Simulation summary

At the PBEsol level, MgZnTe₂ (space group P-4m2) ((100) in-plane biaxial strain of +0.5%) shows an average volume per atom of 30.7 Å3/atom.

At the HSEsol level, Pb₂SeTe (space group R-3m) shows an average volume per atom of 30.7 Å3/atom.

At the HISS level, CsRb₃Au₂HCl (space group Pm) shows an average volume per atom of 39.4 Å3/atom.

According to HSE06, LaYRu₂Co₂B₄ (space group C222) has an average volume per atom of 13.9 Å3/atom.

At the PET-OMAD-S (machine-learned potential) level, SnSi₂Ge₃ (space group Cm) ((001) in-plane biaxial strain of -2%) shows an average volume per atom of 22.9 Å3/atom.

At the r2SCAN level, Ag₈Ge (space group I4/mmm) shows an average volume per atom of 17.3 Å3/atom.

According to r2SCAN, HfSnGe2O8 (space group C2/m) has an average volume per atom of 10.8 Å3/atom.

According to MACE-MPA-0 (machine-learned potential), Os₂AlInO₈ (space group P-1) has an average volume per atom of 11.1 Å3/atom.